Relaxed structures from a DFT study of perovskite BaTiO3 with 1 In for Ti and 1 F for O in 8 formula units; lowest arrangement found, stress-free

They can include metastable forms, forms that only their symmetry keeps from distorting, and reference structures, such as a clean host or a free molecule. Many lattices were held, and may come from another functional. Learned potentials proposed many of the starting structures, and made any amorphous part.

A crystal, started in the perovskite structure (8 Ba, 1 F, 1 In, 23 O and 7 Ti atoms), relaxed in PBEsol with the lattice free:
40
Lattice="8.0842 0.0099 -0.0053 0.0099 8.0123 -0.0102 -0.0052 -0.0102 8.0598" pbc="T T T"
Ba 8.087 7.978 0.047
Ba 0.008 3.993 0.056
Ba 4.043 4.025 0.092
O 2.07 6.033 0.124
Ba 4.052 7.947 0.089
O 2.053 0.063 2.016
O 6.104 0.058 2.005
O 0.062 2.017 2.01
O 4.137 2.025 2.007
O 2.054 4.022 2.011
O 6.113 4.038 1.998
Ti 1.935 5.921 2.029
O 0.048 6.013 2.011
O 4.147 6.016 2.016
Ti 1.933 1.93 2.136
Ti 5.996 1.942 2.136
Ti 6.016 5.931 2.109
O 2.064 6.028 3.91
O 2.044 2.011 3.982
O 6.095 2.028 4.002
Ba 4.025 4.011 4.041
O 6.098 6.018 3.96
Ba 4.037 7.951 4.033
Ba 8.071 7.966 4.046
Ba 8.078 4.004 4.051
O 1.974 0.143 6.018
O 6.08 0.102 6.034
F 8.07 2.021 6.032
O 1.984 3.863 6.015
O 6.084 3.996 6.032
O 4.185 6.033 6.025
O 7.967 6.032 6.023
O 4.062 2.007 6.062
In 2.03 6.004 6.055
Ti 5.938 1.933 6.157
Ti 2.171 1.993 6.179
Ti 6.078 5.896 6.156
O 2.043 2.005 8.022
O 6.097 2.024 7.991
O 6.092 6.01 8.034

A crystal, started in the perovskite structure (8 Ba, 1 F, 1 In, 23 O and 7 Ti atoms), relaxed in r2SCAN+rVV10 with the lattice free:
40
Lattice="8.1097 0.0103 -0.0058 0.0104 8.0405 -0.0106 -0.0057 -0.0106 8.0827" pbc="T T T"
Ba 0.01 4.006 0.02
Ba 8.115 8.011 0.01
Ba 4.055 4.041 0.055
O 2.073 6.052 0.093
Ba 4.065 7.977 0.053
O 2.057 0.069 1.994
O 6.123 0.066 1.983
O 0.067 2.023 1.987
O 4.154 2.032 1.986
O 2.058 4.041 1.988
O 6.131 4.056 1.976
Ti 1.936 5.938 2.004
O 0.052 6.033 1.988
O 4.167 6.037 1.992
Ti 1.937 1.935 2.113
Ti 6.012 1.946 2.113
Ti 6.034 5.948 2.086
O 2.067 6.048 3.893
O 6.117 6.038 3.937
O 2.046 2.016 3.961
O 6.113 2.035 3.981
Ba 4.039 4.026 4.021
Ba 8.106 4.017 4.033
Ba 4.051 7.979 4.013
Ba 8.099 7.999 4.028
O 1.985 0.142 6.011
O 6.098 0.109 6.023
O 4.074 2.013 6.048
F 8.095 2.026 6.021
O 1.994 3.876 6.008
O 6.104 4.013 6.021
In 2.036 6.025 6.042
O 4.196 6.05 6.015
O 7.993 6.051 6.012
Ti 5.954 1.938 6.143
Ti 6.097 5.913 6.144
Ti 2.178 1.999 6.166
O 2.048 2.01 8.009
O 6.114 2.03 7.978
O 6.111 6.03 8.021

A crystal, started in the perovskite structure (8 Ba, 1 F, 1 In, 23 O and 7 Ti atoms), relaxed in LDA with the lattice free:
40
Lattice="8.0045 0.0057 -0.0027 0.0058 7.9276 -0.0052 -0.0027 -0.0052 7.9664" pbc="T T T"
Ba 0.006 3.956 0.024
Ba 8.006 7.897 0.019
Ba 4.003 3.983 0.056
O 2.044 5.962 0.095
Ba 4.01 7.871 0.055
O 2.032 0.047 1.967
O 6.04 0.04 1.958
O 0.052 1.99 1.964
O 4.084 1.996 1.961
O 2.032 3.966 1.965
O 6.046 3.981 1.954
O 0.036 5.948 1.966
Ti 1.929 5.88 1.979
O 4.089 5.949 1.97
Ti 5.964 5.889 2.046
Ti 1.926 1.927 2.068
Ti 5.947 1.936 2.065
O 2.04 5.96 3.844
O 2.022 1.987 3.924
O 6.038 1.999 3.943
O 6.033 5.952 3.905
Ba 3.992 3.974 3.963
Ba 8 3.964 3.975
Ba 3.999 7.875 3.958
Ba 7.994 7.89 3.972
O 1.952 0.137 5.925
O 6.024 0.083 5.941
F 7.995 1.994 5.942
O 1.96 3.828 5.924
O 6.026 3.943 5.94
O 4.139 5.965 5.936
O 7.891 5.963 5.935
Ti 5.886 1.928 6.042
O 4.024 1.983 5.965
In 2.009 5.943 5.959
Ti 6.018 5.86 6.042
Ti 2.143 1.975 6.061
O 2.02 1.983 7.914
O 6.04 1.998 7.888
O 6.028 5.948 7.93
